Simulation summary

* Ni9Ga2Ge in P-3m1: HISS (remark: doubtful) mixing energy relative to Ni3Ge and Ni3Ga in the Pm-3m structure -39.69 meV per atom